compound & symmetry & system & functional & result \\
\hline
CdB2O2(OH)4 & C2/c & - & HSE06 & calculated Eg 6.02 eV \\
EuPuF6 & R-3m & Eu-151 Mossbauer data & r2SCAN & Eu isomer shift relative to EuF3 -6.0 mm/s \\
Li4FeAlO6 & C2 & - & r2SCAN+U shifted to the HSE06 gap & direct-transition absorption onset at α = 1 × 10⁴ cm⁻¹ 2.93 eV; calculated absorption onset energy minus bandgap 0.09 eV; direct-transition absorption onset at α = 10 × 10⁴ cm⁻¹ 3.07 eV; direct absorption coefficient at 589 nm 0.00 per μm; photovoltaic efficiency limit of a 0.5 μm film from direct optical transitions 5.5 % \\
NaPSe4 & Ama2 & - & r2SCAN+rVV10 shifted to the HSE06 gap & direct-transition absorption onset at α = 10 × 10⁴ cm⁻¹ 0.86 eV; photovoltaic efficiency limit of a 0.5 μm film from direct optical transitions 24.6 % \\
RbVS3 & Cmc21 & - & r2SCAN+rVV10 shifted to the HSE06 gap & calculated absorption onset energy minus bandgap 0.39 eV; direct-transition absorption onset at α = 10 × 10⁴ cm⁻¹ 2.09 eV; direct absorption coefficient at 589 nm 11 per μm; photovoltaic efficiency limit of a 0.5 μm film from direct optical transitions 20.2 % \\
La3InSn6 & Cmmm & - & r2SCAN & closest Sn–Sn contact distance 3.00 Å; shortest La–In distance 3.29 Å; shortest La–Sn distance 3.32 Å \\
Y6Zn5Sn & Cmmm & - & r2SCAN & interband imaginary permittivity ε″ at 3 eV 13; interband imaginary permittivity ε″ at 5 eV 5.1 \\
WIrPt & Imm2 & - & r2SCAN & interband imaginary permittivity ε″ at 0.5 eV 23; interband imaginary permittivity ε″ at 0.75 eV 32; interband imaginary permittivity ε″ at 1 eV 29; interband imaginary permittivity ε″ at 1.25 eV 32; interband imaginary permittivity ε″ at 1.5 eV 37; interband imaginary permittivity ε″ at 2 eV 33 \\
ErGa2 & P6/mmm & - & r2SCAN & reflectivity at 450 nm 43 %; reflectivity at 550 nm 48 %; reflectivity at 633 nm 53 %; reflectivity at 650 nm 54 % \\
Y2PdGa2 & P4/mbm & - & r2SCAN & n(Y 4d) per atom summed over filled states 2.0; occupied Y 4d band centre relative to EF -1.87 eV; n(Pd 4d) per atom summed over filled states 9.2; occupied Pd 4d band centre relative to EF -2.94 eV; n(Ga 4s) per atom summed over filled states 1.1; occupied Ga 4s band centre relative to EF -6.35 eV \\
Li2ScAlS4 & Imma & - & r2SCAN & effective mass of holes in the a direction 0.49 m_0; c-axis hole effective mass 1.2 m_0; hole effective mass along [010] 2.7 m_0 \\
Nb2Be17 & R-3m & - & r2SCAN & unscreened intraband plasma energy 4.43 eV; minimum Drude plasma frequency over polarization directions 4.32 eV; first (lowest) plasmon energy 19.97 eV; opaque-surface solar absorptance α_sol 44 %; visible light transmittance of a 10 nm film 26 %; hyperbolic bandwidth 0.00 eV \\